DFT results

LAK gives H_i in an m-HfO2(001) stack with TiN(111) electrodes on both sides (defect in the m-HfO2 layer, 8.2 Å away from the electrode's terminating plane at interface 1, at a density of 6.3 × 10¹³ cm⁻²) (remark: one site in one model; only one void was searched; not checked against measurements) a defect formation energy at the electrode Fermi level, referenced to H2 molecules of 0.62 eV.
r2SCAN-D4/SMD//B3LYP-D4 with no outer waters gives the aqueous conversion of [Cu(HO2)(H2O)4]⁺ (square pyramidal, doublet, ligand bound by 1 O, protonated at O) to [Cu(HO2)(H2O)3]⁺ (square planar, doublet, ligand bound by 1 O, protonated at O) (balanced by liquid water; ligand, in any protonation state: peroxide) (remark: not checked against measurements) a standard Gibbs free energy change at 25 °C of 7.7 kJ mol⁻¹.
RPBE gives O_i at the Σ5 (310)[001] STGB of CsCl-type RuAl (areal solute density 1/0.84 nm⁻²) (remark: not checked against measurements) a segregation energy at the most stable site, relative to an interstitial site in bulk RuAl (negative = favourable) of -1.73 eV.
PBEsol gives perovskite SrTiO3 with 3 Ba for Sr in 4 formula units (lowest arrangement found, (001) film at -1% biaxial strain, space group Pm, pseudocubic axes a ≤ b, single domain at 0 K and fixed strain) (remark: the same calculation in r2SCAN+rVV10 missed its lab check; functionals give different space groups; for one orientation of the dopants; the cell is polar, so this may be a frozen ferroelectric's response; r2SCAN+rVV10 missed a lab check of how strain shifts anatase's soft mode; omits the quantum motion that keeps real SrTiO3 non-polar) a polarisation response to a 1 MV/cm field normal to the film, in the more polarisable sense of 3.56 μC cm⁻² and a dielectric energy storage density under 1 MV/cm perpendicular to the film for the softer field sign of 1.84 J/cm³.
r2SCAN+rVV10 predicts that a free-standing (100) slab of monoclinic (P21/c) ZrO2 with 6 cation layers (1 HF adsorbed on each surface per 28 Å² cell) (remark: not checked against measurements; sensitive to the arrangement of H; the k-mesh can miss a band edge) has a mean electron affinity χ of the two faces, referenced to the bulk conduction band minimum of 4.08 eV.
r2SCAN+rVV10 predicts that the reaction B-N + HF → B-F + H-N of one molecule with one B-N bond in sp²-bonded amorphous BN (one bond chosen for a low-lying TS, d(B–N) = 1.46 Å, ∠B–N–B = 95° and 139° from this bond, 3 N on the attacked B, 3 B on the leaving N) (remark: the glass is a bond-switching model; the highest of 2 saddles; rough, as the saddle's unstable mode wasn't resolved) has a zero-point energy correction to the transition-state energy relative to the free gas and the empty glass of 0.00 eV.
r2SCAN+rVV10 predicts that the etch step (*C)3SiH + HF(g) → (*C)3SiF + H2(g) (HF replacing H) on 4H-SiC(0001), with one H on each top Si atom (0.98 nm² cell) (remark: on the hexagonally stacked one of this polytype's two terraces; charges from the smooth valence density) has a net atomic charge of the reacting Si in the TS from Bader analysis of 2.78 e and a net atomic charge of the reacting F in the TS from Bader analysis of -0.78 e.
ωB97M-V//ωB97X-D3(BJ) gives the gas-phase dissociation Zn(OSiMe3)2⁻ → Zn(OSiMe3) + OSiMe3⁻ (remark: not checked against measurements) a 0 K dissociation energy of 2.27 eV.